Computed values

compound, symmetry, functional, remark, formation energy from the elements [eV atom⁻¹], experiment
Ti4InGeN2, P-6m2, LDA, -, -1.41, -
AgAu4Hf, "C2/m, monoclinic", HSE06, doubtful: it includes the strain energy of another functional's geometry, -0.28, -
Sc6TeS12, "R-3, rhombohedral", PET-OMat-S (machine-learned potential), -, -1.36, -
CuAgSi, "F-43m, cubic", LDA, -, 0.17, -
Zn2AlSrSi2, "P-3m1, trigonal", PET-OMat-S (machine-learned potential), -, -0.12, -
ordered In0.8Al0.2Sb, "R3m, rhombohedral", LDA, doubtful: it includes the strain energy of another functional's geometry, -0.08, -
CSi9, "Imm2, orthorhombic", MS-B86bl, doubtful: it includes the strain energy of another functional's geometry, 0.12, -
AuNi2ZnN, "P4/mmm, tetragonal", PET-OMat-S (machine-learned potential), -, 0.00, -
Tl2Ba3O6, "I4/mmm, tetragonal", MS1, -, -1.85, -
TaScO4, "I41/a, tetragonal", LDA, -, -3.53, -
Zn2Ag3Ca, "Cmmm, orthorhombic", r²SCAN, -, -0.22, -
InLiS2, "P3m1, trigonal", LDA, -, -1.00, -
MgSr5, "P-62m, hexagonal", HSE06, doubtful: it includes the strain energy of another functional's geometry, 0.07, -
Ti3S2Te4, P3m1, r2SCAN+rVV10, -, -1.09, -
ordered InBr0.75Cl0.25, "Cm, monoclinic", PBEsol, -, -0.75, -
alpha-hexacelsian (Al2BaSi2O8), -, PBEsol, -, -3.10, Al2BaSi2O8 (phase not stated): formation enthalpy = -4222.1 kJ/mol (298 K)
L21 SnCo2Sc, -, LDA, -, -0.50, -
ZnYCdCa, "P4mm, tetragonal", SOGGA, -, -0.30, -
Cd3PbSn2Se4Te2, C2, r2SCAN+SOC, doubtful: it includes the strain energy of another functional's geometry, -0.46, -
MgAl2Te4, P4/nbm, r²SCAN, -, -0.54, -
InNi6Sb, "P-6m2, hexagonal", PBEsol, -, -0.15, -
Ga6PNSb4, C222, r2SCAN+D4+SOC, doubtful: it includes the strain energy of another functional's geometry, -0.11, -
Cu4YMg3, "P4/mmm, tetragonal", OFR2, -, -0.07, -
ordered Sn0.6Ge0.1Si0.3, "R3m, rhombohedral", OFR2, doubtful: it includes the strain energy of another functional's geometry, 0.15, -
Ba2Zn2SiSn, "P-6m2, hexagonal", mBEEF, doubtful: it includes the strain energy of another functional's geometry, -0.48, -
Sn2Cr, "P6222, hexagonal", AM05, not the ground state; doubtful: it includes the strain energy of another functional's geometry, 0.40, -
AuTi3N2, "P63/mmc, hexagonal", r²SCAN, -, -1.46, -
VZrC, "I-42d, tetragonal", optB88-vdW, doubtful: it includes the strain energy of another functional's geometry, -0.49, -
HfTaCN, Pmma, OFR2, -, -1.15, -
half-Heusler HfPtGe, F-43m, r²SCAN, -, -1.07, -
W2GaSi3, P4mm, SCAN, -, -0.15, -
In7P4As3, "R3m, rhombohedral", PBEsol, -, -0.19, -